Computed values

Crystal & Case & Theory & Result \\
\hline
CH$_3$N(CH$_3$)CH$_2$CHNCH$_3$ on Al-terminated Ni$_2$Al$_3$(10$\bar{1}$1) & - & rev-vdW-DF2 & closest N(ads)–Al(surf) contact 1.86 Å; closest C(ads)–Al(surf) contact 2.04 Å; maximum C-N bond length within the adsorbate 1.51 Å; C–C bond distance in the adsorbate 1.53 Å \\
Me-amd adsorbed on Al/Cu-terminated θ-CuAl2(101) & Me-amd: N,N'-dimethylacetamidinate & rev-vdW-DF2 & closest N(ads)–Al(surf) contact 1.92 Å; maximum C-N bond length within the adsorbate 1.47 Å; C–C bond distance in the adsorbate 1.51 Å \\